Compound	Case	Method	Remark	Result
β-Si3N4(0001) with 6.0 OH/nm² and 6.0 NH/nm²	reaction O-H* + Hf(MeCp)2Me2 → O-Hf(MeCp)Me2* + MeCpH (Hf(MeCp)2Me2 = dimethylbis(methylcyclopentadienyl)hafnium), cell footprint 1.50 nm², gas pressure set to 10 Pa	transition-state theory on rev-vdW-DF2//r2SCAN+rVV10	this method missed its lab check on sticking probabilities; a lower path may exist; the slab has a lower form; with estimated vibrations	log10 of the net rate per site in s⁻¹, ignoring competing reactions (150 °C) -13.8; log10 of the net rate per site in s⁻¹, ignoring competing reactions (250 °C) -11.5; log10 of the net rate per site in s⁻¹, ignoring competing reactions (350 °C) -9.9; log10 of the net rate per site in s⁻¹, ignoring competing reactions (450 °C) -8.8
bare W(110) surface	reaction Hf(NMe2)4 → C8H23HfN4* + H* (by C-H scission; Hf(NMe2)4 = tetrakis(dimethylamido)hafnium) at a full inhibitor layer of butylphosphonic acid (bound by BuPO3H2 → PC4H10O3* + ½ H2; 5.4 per nm²), less one molecule per cell,, cell footprint 1.48 nm², gas pressure set to 10 Pa	transition-state theory on r2SCAN+rVV10	not checked against measurements; from a constrained structure, not a true saddle; the final products' energy is unknown; the reference layer relaxed to a lower form; with estimated vibrations	log10 of the net rate per site in s⁻¹, ignoring competing reactions (150 °C) -45.2; log10 of the net rate per site in s⁻¹, ignoring competing reactions (250 °C) -37.8; log10 of the net rate per site in s⁻¹, ignoring competing reactions (350 °C) -32.8